gas-phase reaction SiCpH3 → SiH3 + Cp; r2SCAN-D4//PBE0-D3(BJ) (remark: not checked against measurements); bond dissociation enthalpy, ΔH_298 271.5 kJ mol⁻¹
layered Ruddlesden-Popper perovskite Ba₃Ti₂O₇, pseudomorphic (001) layer, equibiaxial strain -2%, crystal symmetry I4/mmm; DD-PBE0 on r2SCAN+rVV10 geometries (remark: not checked against measurements); computed electronic band gap 3.55 eV
Sn-doped Σ7 (321)[1̄11] symmetric tilt grain boundary in bcc Mo, area per solute atom of 0.93 nm²; DFT-PBEsol (remark: the same calculation in r2SCAN missed its lab check); minimum segregation energy over all sites, relative to a substitutional site in bulk Mo (negative if bound) -0.91 eV
1L-NbOI₂ (NbOI₂-type), biaxial strain ε = -4%, relaxation started from a polar configuration; DFT-PBEsol (remark: not checked against measurements; it has no polar well); lattice constant along the metal-oxygen chain axis 3.705 Å; lattice constant along the halogen-bridged axis 7.168 Å; thickness from atomic positions (z_max − z_min) 4.61 Å; metal dimerization (long minus short metal-metal distance across the halogen bridges) 1.151 Å; 2D stress along the metal-oxygen chain axis (positive if tensile) -9.63 N/m; 2D stress along the halogen-bridged axis (positive if tensile) -3.12 N/m
ZrO2 (space group Pca21), P on O's site, on the 4a site with 3 Zr + 1 O neighbours at a mean 2.23 Å; DD-RSH-CAM (remark: this method missed its lab check); (+3/+1) charge transition level above the VBM 3.63 eV; (+3/+1) charge transition level below the CBM 2.84 eV; (+1/-1) charge transition level above the VBM 3.94 eV; (+1/-1) charge transition level below the CBM 2.53 eV
reduced-density amorphous InGaZnO₄ (ρ = 5.24 g cm⁻³), O atom (bonded to 1 In, 1 Ga and 1 Zn at 1.84 to 2.05 Å), non-defective cell, melt-quench realization 7; HSE06 on r2SCAN geometries (remark: such values missed their lab check; a learned potential made the glass); oxygen-17 quadrupolar coupling C_Q 4.98 MHz
amorphous SiO2 with 4.1 OH per nm², reaction O-[C2H6ClSi]* + Hf(NMe2)4 → O-Hf(NMe2)3* + [C2H6ClSi]NMe2 (Hf(NMe2)4 = tetrakis(dimethylamido)hafnium) at a full inhibitor layer of dichlorodimethylsilane (bound by SiMe2Cl2 + H* → SiC2H6Cl* + HCl; 2.8 per nm²), 1.45 nm² cell, gas at 10 Pa; transition-state theory on optB88-vdW//r2SCAN+rVV10 (remark: not checked against measurements; an unconfirmed saddle; one patch of a glass that a learned potential made; the slab has a lower form; with estimated vibrations); log10 of the site-normalized net reaction rate in s⁻¹ at 150 °C, with competing channels neglected -27.1; log10 of the site-normalized net reaction rate in s⁻¹ at 250 °C, with competing channels neglected -23.0; log10 of the site-normalized net reaction rate in s⁻¹ at 350 °C, with competing channels neglected -20.1
S substituting for Mo at the coincidence interface of tetragonal MoSi2(110) with Si-terminated 3C-SiC(111), one solute atom per 0.71 nm², matched at 4:9 surface cells, rotated by 0.1°, SiC strained by -2% and -2.3%; DFT-PBEsol (remark: the same calculation in r2SCAN missed its lab check; an idealized interface, with no sites tried inside the SiC); Δ(2γ_int) per solute atom in the Rice-Wang model, solute on the MoSi₂ fracture surface (negative = embrittling) -1.68 eV
Al_N in an MIM capacitor (orthorhombic Hf₀.₅Zr₀.₅O₂ insulator, TiN(111) electrodes), electrode termination layer at interface 1, number of Ti neighbours = 6, sheet density 6.3×10¹³/cm²; LAK (remark: one site in one model; the defect moves or rebonds away from this site; includes another atom's leaving its site; includes a wider rearrangement of the stack; the oxide holds a little charge at the Fermi level; only its sign was checked against measurements); ΔΦB,n (> 0 when the effective work function increases) -0.01 eV
amorphous HfO₂ surface bearing 6.7 OH groups per nm², reaction SiMe2(NMe2)2 → SiMe2(NMe2)* + NMe2* (SiMe2(NMe2)2 = bis(dimethylamino)dimethylsilane), surface cell area 1.19 nm², p = 10 Pa; transition-state theory on optB88-vdW//r2SCAN+rVV10 (remark: r2SCAN+rVV10 missed its lab check on sticking probabilities; one patch of a glass that a learned potential made; other bonds change too; the product can fall back, so it assumes a further step that takes 1 s; with estimated vibrations); log10 of the site-normalized net reaction rate in s⁻¹ at 150 °C, with competing channels neglected -9.3; log10 of the site-normalized net reaction rate in s⁻¹ at 250 °C, with competing channels neglected -10.9; log10 of the site-normalized net reaction rate in s⁻¹ at 350 °C, with competing channels neglected -12.1; log10 of the site-normalized net reaction rate in s⁻¹ at 450 °C, with competing channels neglected -12.9
RhSi (rhodium silicide) (space group Pnma), Al on the Si site (Al_{Si}); RPBE (remark: not checked against measurements); formation energy relative to the most stable Al site in the extreme Rh-rich limit, where a native defect has zero formation energy 0.00 eV; formation energy relative to the most stable Al site in the extreme Si-rich limit, where a native defect has zero formation energy 1.17 eV; formation energy above that of the most favorable Al site, for chemical potentials at the middle of their allowed range 0.00 eV
V–Sr pair (neutral atoms, isolated), pair potential normalized to the Coulomb repulsion of the bare nuclei, lowest electronic state obtained; scalar-relativistic r2SCAN (remark: not checked against measurements; r2SCAN's free V atom has a configuration that isn't the lowest in CCSD(T)); φ(r = 2.6 Å) -0.000126